DFT results

* NbS3 (P21/m): r2SCAN+rVV10 atomic volume 19 Å³/atom